Dissolved Ni in ZrN (Fm-3m) (rich limits set by the pure elements or spontaneous vacancies, ignoring other compounds) was studied in RPBE on r²SCAN geometries (remark: the same calculation in r2SCAN missed its lab check), where its activation energy for Zr-vacancy-mediated diffusion at equilibrium under Zr-rich conditions, referenced to the most stable site equals 5.95 eV, its activation energy for N-vacancy-mediated diffusion at equilibrium under Zr-rich conditions, referenced to the most stable site equals 2.75 eV, its activation energy for Zr-vacancy-mediated diffusion at equilibrium under N-rich conditions, referenced to the most stable site equals 2.41 eV and its activation energy for N-vacancy-mediated diffusion at equilibrium under N-rich conditions, referenced to the most stable site equals 7.09 eV.